Calculated properties

| Crystal | Symmetry | Functional | Result |
|---|---|---|---|
| Rh3In2S2 | R-3m | PET-OMat-S (machine-learned potential) | c44 48.25 GPa; Poisson's ratio ν_H in the Hill approximation 0.265; aggregate compressional wave velocity V_P 4.784 km/s; polycrystalline shear wave velocity 2.706 km/s; Debye temperature from elastic constants 340.9 K |
| La2GaTe | R-3m | MACE-MPA-0 (machine-learned potential) | c44 34.86 GPa; Poisson's ratio ν_H in the Hill approximation 0.317; aggregate compressional wave velocity V_P 3.377 km/s; polycrystalline shear wave velocity 1.747 km/s; Debye temperature from elastic constants 181.9 K |
| Zr6Al2P | P-62m | MACE-MPA-0 (machine-learned potential) | c44 67.69 GPa; Poisson's ratio ν_H in the Hill approximation 0.294; aggregate compressional wave velocity V_P 5.420 km/s; polycrystalline shear wave velocity 2.928 km/s; Debye temperature from elastic constants 358.7 K |
| Ba2La4Sb3O2 | I4/mmm | MACE-MPA-0 (machine-learned potential) | c44 20.22 GPa; Poisson's ratio ν_H in the Hill approximation 0.274; aggregate compressional wave velocity V_P 3.497 km/s; polycrystalline shear wave velocity 1.952 km/s; Debye temperature from elastic constants 206.4 K |
| Rb2NaRhCl6 | P-3m1 | PET-OMat-S (machine-learned potential) | c44 0.86 GPa; Poisson's ratio ν_H in the Hill approximation 0.324; aggregate compressional wave velocity V_P 2.101 km/s; polycrystalline shear wave velocity 1.072 km/s; Debye temperature from elastic constants 114.8 K |
| TiGeO4 | I41/a | MACE-MPA-0 (machine-learned potential) | c44 13.03 GPa; Poisson's ratio ν_H in the Hill approximation 0.385 |
| Rh2Pt | I4/mmm | MACE-MPA-0 (machine-learned potential) | c44 146.9 GPa; Poisson's ratio ν_H in the Hill approximation 0.311; aggregate compressional wave velocity V_P 5.308 km/s; polycrystalline shear wave velocity 2.780 km/s; Debye temperature from elastic constants 378.8 K |
| Y3IrAu2In3 | P-62m | SevenNet-0 (machine-learned potential) | c44 18.50 GPa; Poisson's ratio ν_H in the Hill approximation 0.457; aggregate compressional wave velocity V_P 3.142 km/s; polycrystalline shear wave velocity 0.889 km/s; Debye temperature from elastic constants 106.2 K |
| Ba2Cu6P3 | P-62m | SevenNet-0 (machine-learned potential) | c44 18.10 GPa; Poisson's ratio ν_H in the Hill approximation 0.327 |
| TiRu3RhAl3 | P4mm | SevenNet-0 (machine-learned potential) | c44 64.56 GPa; Poisson's ratio ν_H in the Hill approximation 0.360; aggregate compressional wave velocity V_P 6.043 km/s; polycrystalline shear wave velocity 2.828 km/s; Debye temperature from elastic constants 394.5 K |
| Sc2FeIn | P4/mmm | PET-OMat-S (machine-learned potential) | c44 47.99 GPa; Poisson's ratio ν_H in the Hill approximation 0.275; aggregate compressional wave velocity V_P 4.936 km/s; polycrystalline shear wave velocity 2.751 km/s; Debye temperature from elastic constants 343.2 K |
| Ta6Co7 | R-3m | EAM (force field) | c44 33.48 GPa; Poisson's ratio ν_H in the Hill approximation 0.364; aggregate compressional wave velocity V_P 4.168 km/s; polycrystalline shear wave velocity 1.925 km/s; Debye temperature from elastic constants 268.0 K |